First-principles data

formula; space group; system; functional; remark; electron affinity [eV]
CdZn3Se2Te2; Cm; (010) surface, 8.4 Å film; r²SCAN+D3(BJ); -; 3.5
thallous triiodide; Pnma; (001) slab, 9.6 Å thick film; DFT-PBEsol; -; 4.4
Al2B2P3Sb; R3m; (11-20) slab, 9.1 Å thick film; HLE17; -; 5.2
ilmenite NiTiO3; R-3; (11-20) surface, 10.0 Å film; DFT-PBEsol; not the ground state; 5.7